Al$_{3}$AsP$_{2}$ (P3m1, #156)
functional: DFT-LDA
bulk modulus: 85 GPa

TiNbGaC (P-6m2)
functional: TM
volume: 13.8 Å³/atom